Task: estimate the rev-vdW-DF2 result for the NO(ads) layer on TiSi2(131) (C54 phase, Si/Ti-term., a < b < c) (1.11 nm² cell) (remark: lies above a mixture of thinner and denser layers in rev-vdW-DF2).
Answer: surface work function at 4.5 adsorbates/nm² 5.89 eV and average QTAIM (Bader) charge per adsorbate at 4.5 nm⁻² -1.80 e

Q: What does rev-vdW-DF2 on r²SCAN+rVV10 geometries give for one Pd adatom on freestanding perfect 1H-MoS2 monolayer with the in-plane lattice expanded by 6% biaxially (remark: the same calculation in r2SCAN+rVV10 missed its lab check)?
A: The E_ads at the most favorable site, referenced to the isolated atom, positive for binding is 2.68 eV and the energy at the penetration transition state, referenced to the free atom is -0.31 eV.

Q: What does HSE06 ΔSCF give for an O atom (bonded to 1 Al at 1.74 Å, 1 Zn at 2.04 Å and 1 In at 2.12 Å; 2.7 Å from the defect's centre; 0.7 Å into the amorphous In3GaZn2O8 from the interface) at an O vacancy (charge +2; 2.8 Å into the amorphous In3GaZn2O8 from the interface) in a stack of amorphous In3GaZn2O8 with an amorphous Al2O3 overlayer (remark: atoms' shifts narrowly missed their lab check; one small model of the interface; includes a wider rearrangement of the stack; atoms move off their sites)?
A: The ΔE_B(O 1s) relative to the same atom in the defect-free system is -0.20 eV.

Q: What does r²SCAN+rVV10 give for a free-standing (010) film of 4 cation layers cut from brookite (Pbca) TiO2 (indexed on a 9.2 × 5.4 × 5.1 Å cell, bare) (remark: not checked against measurements)?
A: The average cation Bader charge in cation layer 1 from the surface (averaged over both surfaces) is 2.26 e and the average cation Bader charge in cation layer 2 from the surface (averaged over both surfaces) is 2.33 e.

Task: estimate the ωB97M-V/C-PCM//B3LYP-D4 result for Ge-H bond cleavage in GeH2(SiH3)-H (SiGe cluster model) by aqueous HF (3 further explicit waters, etchant at 1 mol/L, direct path with no adduct) (remark: this method missed its lab check; ωB97M-V's barriers for Ge and SiGe are far above those from measured etch rates).
Answer: ΔG‡ at 25 °C (maximum rise in G from the reactants or any prior minimum) 155.1 kJ mol⁻¹ and common logarithm of the transition-state theory (TST) rate per bond per second in 1 molar etchant at 25 °C -14.4

Q: What does rev-vdW-DF2 give for Hf(NEtMe)4 adsorbed on TiN(111), with a full layer of O in the places of the next N, and H on one O in three (coverage 0.62 per nm², intact) (remark: not checked against measurements; an idealized termination; at best metastable, as a reacted form is lower in r2SCAN+rVV10)?
A: The adsorption energy (negative if bound) is -0.95 eV.

Task: estimate the PBE0-D3(BJ)//ωB97X-D3(BJ) result for the gas-phase ion-pair formation e⁻ + InMe(SiMe3) → In(SiMe3)⁺ + CH3⁻ + e⁻ (remark: not checked against measurements).
Answer: thermodynamic threshold (T = 0 K) 7.72 eV

Task: estimate the r²SCAN on HSE06 geometries result for the (Ti(Hf) + Vac(O)) complex in baddeleyite-type hafnium oxide (charge 0, spin 1, on the O site with 3 Hf at a mean 2.08 Å, about C1 symmetry, nucleus: Ti with 6 O at 2.04 to 2.26 Å, part of the defect and with the most spin) (remark: not checked against measurements; the sign means little, as η is near 1).
Answer: ⁴⁷Ti quadrupolar coupling constant -36.3 MHz

Task: estimate the DFT-r2SCAN result for the coincidence interface of Ir(111) with two sheets of graphene (matched at 13:16 surface cells, rotated by 13.9°, graphene strained by -0.5% and -0.5%) (remark: not checked against measurements; an idealized interface).
Answer: work of separation between the interfacial Ir layer and the rest of the Ir 5.18 J/m2

Q: What does DFT-r2SCAN give for N at the Ru(0001)/Ta-terminated WC-type TaN(0001) coincidence interface (most stable site, one solute atom per 1.01 nm², matched at 16:13 surface cells, rotated by 13.9°, TaN strained by 2.2% and 2.2%) (remark: an idealized interface, with no sites tried inside the TaN)?
A: The r_min(N–Ru) measured from the solute is 2.09 angstrom, the r_min(N–Ta) measured from the solute is 2.17 angstrom, the q_Bader of the N solute is -1.46 e and the Voronoi volume of the N solute is 10.4 Å³.

Q: What does HSE06 on r²SCAN geometries give for an O atom (bonded to 4 In at 2.09 to 2.26 Å) in amorphous phase of In-Ga-Zn-O with 4:1:1 cation stoichiometry (defect-free, quenched sample 3) (remark: such values missed their lab check; a learned potential made the glass)?
A: The ¹⁷O quadrupole coupling C_Q (eQV_zz/h) is 2.39 MHz.

Q: What does DFT-r2SCAN give for an O atom (bonded to 4 Zn; 2.07 Å from the defect) at an O vacancy holding two H (charge +2; as one H on metal and a hydroxyl; the missing O was bonded to 4 Zn; nearest metals Zn at 2.1 Å, Zn at 2.2 Å, Zn at 2.3 Å, Zn at 2.8 Å and Zn at 3.7 Å) in amorphous ternary oxide containing gallium and zinc in a mole ratio of 1 to 5 (remark: not checked against measurements; a learned potential made the glass; without the cell's charged background, about 0.2 eV higher per unit of positive charge; with the core hole its sign may differ)?
A: The initial-state oxygen 1s core-electron binding energy minus its mean value in the film without defects is 0.23 eV and the defect-induced initial-state shift in the O 1s binding energy of the same atom is 0.44 eV.

Q: What does harmonic transition-state theory on r²SCAN+rVV10//rev-vdW-DF2 give for the elementary step SiHI* + * → SiI* + H* on NbSi2(10-12) with Si termination (remark: the same calculation in rev-vdW-DF2 missed its lab check on barriers; a pose with a barely broken bond is lower)?
A: The log10(k_rev/s⁻¹) at 300 °C, per site at unit coverages is 8.6.

Q: What does r²SCAN on HSE06 geometries give for C(N) in wurtzite aluminum nitride (P63mc) (charge +2, spin 1/2, about Cs symmetry, nucleus: C with 1 N at 1.59 Å and 4 Al at 1.95 to 2.30 Å, part of the defect and with the most spin) (remark: this charge is never the stable one; the ground state is unsure; in a test radical the isotropic part was over 25% off the all-electron value)?
A: The carbon-13 contact hyperfine coupling is 105 MHz and the axial component b of the carbon-13 hyperfine tensor (A∥ = a + 2b) is 57.7 MHz.

Q: What does scalar-relativistic Hartree-Fock give for a free pair of neutral magnesium and silver atoms (lowest electronic state found, relative to the separate atoms) (remark: not checked against measurements)?
A: The potential energy of interaction with the atoms 0.2 Å apart is 10236.4 eV, the potential energy of interaction with the atoms 0.25 Å apart is 6283.8 eV, the potential energy of interaction with the atoms 0.3 Å apart is 4132.4 eV, the potential energy of interaction with the atoms 0.35 Å apart is 2880.9 eV, the potential energy of interaction with the atoms 0.4 Å apart is 2065.2 eV and the potential energy of interaction with the atoms 0.45 Å apart is 1487.9 eV.

Task: estimate the ωB97M-V//r²SCAN+rVV10 result for the reaction N-H* + PH2(tBu) → N-PH2* + isobutane (PH2(tBu) = (tert-butyl)phosphine) on amorphous Si3N4, surface groups: 4.3 NH2/nm² + 4.3 NH/nm² (1.16 nm² cell) (remark: not checked against measurements; its edge-sharing tetrahedra may be unusually reactive; one patch of a glass that a learned potential made; the slab has a lower form).
Answer: reaction energy with the products still adsorbed, referenced to the separated reactants -0.57 eV, E(separated products) − E(separated reactants) -0.19 eV, annealed-surface reaction energy, separated reactants to separated products -0.37 eV and reaction energy for desorption of the gaseous product 0.37 eV

Q: What does optB88-vdW//r²SCAN+rVV10 give for the reaction Ru(tmm)(CO)3 → Ru(tmm)(CO)3* (between the inhibitors; Ru(tmm)(CO)3 = tricarbonyl(trimethylenemethane)ruthenium) at a full inhibitor layer of ethanol (bound by EtOH → C2H5O* + ½ H2; 6.7 per nm²), less one molecule per cell, on bare W(110) surface (1.48 nm² cell) (remark: not checked against measurements; the inhibitors move aside, over an unknown barrier; the reference layer relaxed to a lower form)?
A: The reaction energy with the products still adsorbed, referenced to the separated reactants is -1.45 eV.

Task: estimate the transition-state theory on HSE06-D3(BJ)//r²SCAN+rVV10 result for tricarbonyl(trimethylenemethane)ruthenium adsorbed on a full inhibitor layer of (dimethylamino)trimethylsilane (bound by SiMe3(NMe2) + H* → SiC3H9* + C2H7N; 2.8 per nm²), less one molecule per cell, on Cu2O(100) with 5.6 bridging OH per 100 Å² (model for the native oxide on copper) (1.43 nm² cell, gas at 10 Pa) (remark: not checked against measurements; with estimated vibrations).
Answer: log10 θ_eq of the intact molecule at 250 °C, neglecting reactions -6.6

Q: What does LC-ωPBE-D3(BJ)/SMD//B3LYP-D4 with no outer waters and a literature proton hydration energy give for the ionization of aqueous H4P2O7 to H3P2O7⁻ and H⁺ (ligand, in any protonation state: pyrophosphate) (remark: the same calculation in ωB97M-V/SMD missed its lab check; the method's mean absolute error on like measurements is 3.8 log units)?
A: The pKa value at 25 °C is -1.2.

Q: What does ωB97M-V//ωB97X-D3(BJ) give for gaseous MoCl2I (name: dichloroiodomolybdenum)?
A: The Mo 4d component of the MO hosting the attached electron after geometry relaxation of the anion is 64 %, the Cl 3p component of the MO hosting the attached electron after geometry relaxation of the anion is 20 %, the I 5p component of the MO hosting the attached electron after geometry relaxation of the anion is 12 % and the RMS radius of the excess-electron orbital in the relaxed anion is 1.9 angstrom.

Task: estimate the LC-ωPBE-D3(BJ)/SMD//B3LYP-D4 with no outer waters result for the aqueous conversion of [Mn(OH)(H2O)5]⁺ (octahedral, sextet) to [Mn(OH)(H2O)3]⁺ (tetrahedral, sextet) (balanced by liquid water) (remark: not checked against measurements).
Answer: standard ΔG at 25 °C 10.2 kJ mol⁻¹

Q: What does r²SCAN with HSE06 band edges give for H(i) in dysprosium oxide (Ia-3) (in the growth that favours it most, with chemical potentials relative to the elements of -0.71 eV for H) (remark: a lower state may be missing; the guest's 4f shell is frozen; not checked against measurements)?
A: The defect formation energy ΔH_D,q (q = +1, E_F = E_V) is -1.96 eV, the defect formation energy ΔH_D,q (q = -1, E_F = E_V) is 4.76 eV and the formation energy for E_F in the middle of the band gap is 0.77 eV.

Task: estimate the r²SCAN with HSE06 band edges result for Zr(Ga) in zincblende gallium phosphide (in the growth that favours it most, with chemical potentials relative to the elements of -2.99 eV for Zr and -0.91 eV for Ga) (remark: the defect may not keep this charge in a larger cell; not checked against measurements).
Answer: defect formation energy ΔH_D,q (q = -2, E_F = E_V) 7.75 eV

Q: What does r²SCAN + SOC + Boltzmann transport give for θ-tantalum nitride (P-6m2) (remark: the same calculation in r2SCAN missed its lab check)?
A: The electrical resistivity due to phonon scattering at 295 K, current along a is 39.4 μΩ·cm, the electron-phonon resistivity at 295 K along [001] is 37.7 μΩ·cm and the phonon-limited electrical resistivity at 295 K, averaged over directions is 38.8 μΩ·cm.